When PbCdO2F2 [Fdd2] is calculated with r²SCAN, the density is 7.88 g/cm³, the energy above competing phases is 62 meV/atom and the cohesive energy is 3.56 eV/atom.
When BeCO3 [P3121] is calculated with r²SCAN, the volume is 8.7 Å³ per atom.
When rhombohedral K2Cu3ScO6 [R-3m] is calculated with r²SCAN, the volume is 16.1 Å³ per atom.
When Mg(OH)Br [P63mc] is calculated with r2SCAN+D3, the energy of formation is -1.80 eV per atom.